compound, system, theory, av. In–F bond distance [Å], mean indium–oxygen distance for inner-sphere water ligands [Å], number of hydrogen bonds donated to outer-sphere water molecules, count of accepted hydrogen bonds from outer-sphere water
[InF₃(H₂O)₃] (solvent: water), "six-coordinate octahedral, total spin 0", B3LYP-D4/C-PCM with 12 explicit outer waters, 2.114, 2.195, 6, 6